Computed values

[optB88-vdW on rev-vdW-DF2 geometries] wurtzite ZnO, clean (10-10) surface, ordered monolayer of the phosphonic acid C12H11O3P (R-PO(OH)2 → RPO3H* + H*, R = biphenyl-4-yl, H* on a surface anion), 3.98 molecules per nm², 2 per cell (remark: not checked against measurements; protons moved, so the layer isn't quite the equation's product): reaction energy per molecule (from the uncoated surface and the gas, negative if favourable) = -3.97 eV
[rev-vdW-DF2] bare Pt(111) surface, ordered monolayer of the alcohol C10H5F17O (R-OH → RO* + ½ H2, R = 1H,1H,2H,2H-perfluorodecyl), 3.75 molecules per nm², 1 per cell (remark: not checked against measurements): reaction energy per molecule (from the uncoated surface and the gas, negative if favourable) = -0.16 eV, reaction energy per area (from the uncoated surface and the gas, negative if favourable) = -0.6 eV/nm², work function of the uncoated surface = 5.99 eV